First-principles data

We ran r2SCAN meta-GGA on an orthorhombic CuCa2O3(001) slab [#71] (top layer O, then Ca) and found that its surface energy is 0.92 J/m2.

When a lacunar spinel Ta4GaSe8(100) slab (top layer 4 Se, then 2 Ta) is calculated with r2SCAN meta-GGA, the surface energy is 0.35 J/m2.

When an orthorhombic Al3Cu2La3(100) slab [#63] (top layer Al3Cu2La3, then Al3Cu2La3) is calculated with r2SCAN meta-GGA, the surface energy is 1.02 J/m2.

When the (10-11) surface of NaLuS2 [R-3m] (ending in half a plane of Na over S) is calculated with r2SCAN meta-GGA, the surface energy is 0.79 J/m2.